DFT results

The (110) surface of SrMoF6 (Fm-3m) (film thickness 9.2 Å) was studied in MACE-MPA-0 (machine-learned potential), where its surface energy equals 0.60 J/m2. The (100) surface of Ni7GaP2 (I4/mmm) (film thickness 3.6 Å) was studied in WC (remark: doubtful: it includes the strain energy of another functional's geometry), where its surface energy equals 2.22 J/m2. The (001) surface of calcium carbonate (CaCO3) (P-1) (film thickness 6.2 Å) was studied in HSE06 hybrid DFT, where its surface energy equals 0.35 J/m2. When CaCO3 (R-3c) is measured, the surface energy is 0.23 J/m² (single crystal, solid-vapour). The (100) surface of La3Co2Si2N3 (I4/mmm) (5.7 Å film) was studied in r2SCAN meta-GGA, where its surface energy equals 1.88 J/m2. The (110) surface of CoNi2Te2 (Ibam) (film thickness 10.3 Å) was studied in DFT-LDA (remark: doubtful: it includes the strain energy of another functional's geometry), where its surface energy equals 1.29 J/m2. The (110) surface of NiNbO4 (I4_1md) (film thickness 9.3 Å) was studied in DFT (PBEsol), where its surface energy equals 0.78 J/m2. The (100) surface of Ni2AgSn (Ama2) (film thickness 8.8 Å) was studied in r2SCAN+SOC (remark: doubtful: it includes the strain energy of another functional's geometry), where its surface energy equals 0.99 J/m2. The (001) surface of YbNi4P2 (P4_2/mnm) (film thickness 7.1 Å) was studied in r2SCAN+rVV10 (remark: doubtful: it includes the strain energy of another functional's geometry), where its surface energy equals 2.22 J/m2. The (100) surface of MoPt2 (Immm) (film thickness 9.6 Å) was studied in DFT (PBEsol), where its surface energy equals 2.69 J/m2. The (110) surface of TiTcCoSn (F-43m) (6.5 Å film) was studied in AM05 (remark: doubtful: it includes the strain energy of another functional's geometry), where its surface energy equals 2.24 J/m2. Within HSE06 hybrid DFT, the (100) surface of orthorhombic vanadium pentoxide (Pmmn) (film thickness 7.1 Å) is found to have a surface energy of 0.40 J/m2. The (010) surface of Na2HOBr (P2_1/m) (film thickness 5.6 Å) was studied in MACE-MPA-0+D3(BJ) (machine-learned potential), where its surface energy equals 0.55 J/m2.